{"formula": "SiC", "sg": "P63mc", "case": "interstitial boron at the basal 30° Shockley partial with an silicon core, 4H polytype, Burgers vector 1/3⟨1-100⟩, line along ⟨11-20⟩, glide plane (0001), core structure: glide set, with its core atoms paired along the line, one defect per 12.3 Å of line", "xc": "HSE06 on r2SCAN geometries", "remark": "not checked against measurements", "most stable charge state (at the core, Fermi level at mid-gap) [e]": 1, "most stable charge state (in the bulk, Fermi level at mid-gap) [e]": 1, "transition level above the bulk valence band (+1/0, at the core) [eV]": 2.41, "transition level above the bulk valence band (0/-1, at the core) [eV]": 2.43, "transition level above the bulk valence band (+3/+2, in the bulk) [eV]": 1.02, "transition level above the bulk valence band (+2/+1, in the bulk) [eV]": 1.48}
{"formula": "Si", "sg": "Fd-3m", "case": "positive (interstitial-type) Frank partial with an Pt interstitial, Burgers vector 1/3⟨111⟩, line along ⟨110⟩, fault plane (111), core structure: 5/7 ring, with every atom fourfold, one defect per 15.4 Å of line", "xc": "HSE06 on r2SCAN geometries", "remark": "not checked against measurements", "most stable charge state (at the core, Fermi level at mid-gap) [e]": 0.00, "most stable charge state (in the bulk, Fermi level at mid-gap) [e]": 0.00}